[r²SCAN+rVV10] Ba2CaSe3 (P-3m1): valence-band hole effective mass within the ab plane = 0.92 mₑ, hole effective mass along c = 0.69 mₑ